Computed values

| compound | space group | functional | electron effective mass [m_e] |
|---|---|---|---|
| RbGe2N3 | Cmc21 | r²SCAN | 0.23 |
| Li3AlAs2 | Ibam | r²SCAN | 0.61 |
| HfSnSe3 | P21/m | r2SCAN+rVV10 | 0.72 |
| Na2SrPbF6 | R3 | r²SCAN | 0.91 |
| Bi3PS3 | P21/m | r2SCAN+rVV10 | 0.26 |
| Cs2GdErTe4 | P-3m1 | r2SCAN+rVV10 | 0.56 |
| NaFeN | P21/c | r²SCAN | 1.40 |
| Tl3UGe2Te6 | C2/m | r2SCAN+rVV10 | 2.20 |
| SrPd3O4 | Pm-3n | HSE06 with spin–orbit coupling | 0.48 |
| Tl2Ag2ThTe4 | C2/m | r2SCAN+rVV10 | 0.68 |
| Sr2CdBiAs | Cmc21 | r2SCAN+rVV10 | 0.10 |
| BiCmO3 | C2/m | r²SCAN | 0.51 |
| Li3Ni2RuO6 | C2/m | r2SCAN+U | 1.70 |
| Mg2ZnP2 | P3m1 | r²SCAN | 0.28 |
| C12H17NO5S | P-1 | r2SCAN+rVV10 | 7.50 |
| Na4PbSi2Se6 | C2 | r2SCAN+rVV10 | 0.59 |
| Na2LiTaS4 | P-42m | r2SCAN+rVV10 | 2.10 |
| ordered Ca3Sb1.5As0.5 | P21/c | r2SCAN+rVV10 | 0.97 |
| Cu2GeS3 | Fdd2 | r²SCAN | 0.14 |
| α-Sr3(PO4)2 | R-3m | r²SCAN | 0.48 |
| Ba3Al2O5Cl2 | I213 | r²SCAN | 0.41 |
| Ba5GeSb2 | Pnma | r2SCAN+rVV10 | 0.83 |
| KCm(NH2)4 | C2/c | r²SCAN | 0.47 |
| CsRb2Ge2Cl7 | C2/m | r2SCAN+rVV10 | 0.43 |
| C12H12CdO6 | C2/c | r2SCAN+rVV10 | 5.40 |
| TcCl2F5 | P-1 | r2SCAN+rVV10 | 7.70 |
| C14H23NO2 | P-1 | r2SCAN+rVV10 | 5.60 |
| BaAuScSe3 | P21/m | r2SCAN+rVV10 | 0.45 |
| MnSnRuO6 | P42nm | r2SCAN+U | 2.00 |
| InAlSnF6 | Cm | r2SCAN+rVV10 | 1.20 |
| Cs3Sc2Cl9 | R-3c | r2SCAN+rVV10 | 11.00 |
| C10S2Cl6 | Pc | r2SCAN+rVV10 | 4.90 |